Formula  Functional  Remark  Reaction energy (each species adsorbed separately) [eV]
elementary step CC(O)CHC(C)O* + * → CC(O)CHCO* + C* on Rh(211)  rev-vdW-DF2  not checked against measurements  -0.02